Computed values

1. hexagonal Co [No. 194], Hf on Co's site at the basal ⟨a⟩ edge dislocation, Burgers vector b = 1/3⟨11-20⟩, dislocation line ∥ ⟨1-100⟩, glide plane (0001), defect spacing along the line 8.7 Å: RPBE distance between Hf and its closest neighboring atom in the bulk 2.61 Å, net charge on the hafnium atom from Löwdin population analysis, in the bulk -0.35 e, Hirshfeld μ(Hf), bulk site 0.39 μB
2. cubic Al [No. 225], Hf on Al's site at the 1/2⟨110⟩ edge dislocation, b = 1/2⟨110⟩, ξ ∥ ⟨112⟩, (111) glide plane, defect repeated periodically every 9.8 Å along the line: PBEsol distance between Hf and its closest neighboring atom in the bulk 2.86 Å, net charge on the hafnium atom from Löwdin population analysis, in the bulk -0.02 e
3. Rh [Fm-3m], Hf on Rh's site at the 1/2⟨110⟩ 60° dislocation, Burgers vector 1/2⟨110⟩, line along ⟨110⟩, glide plane (111), one defect per 8.0 Å of line: PBEsol nearest-neighbor distance of Hf at the dislocation core 2.63 Å, q_Löwdin(Hf) at the dislocation core 0.13 e, distance of the lowest-energy site from the dislocation core centre 3.0 Å, excess Voronoi volume of its most stable site in the clean dislocation core 7.3 %